{"compound": "Nb-doped Σ9 (114)[1-10] symmetric tilt grain boundary in bcc Mo", "system": "replacing Mo at the most open boundary site, coverage of one solute atom per 0.84 nm²", "method": "r2SCAN meta-GGA", "remark": "this method missed its lab check", "segregation energy relative to a substitutional site in bulk Mo (negative = favorable segregation) [eV]": -0.55}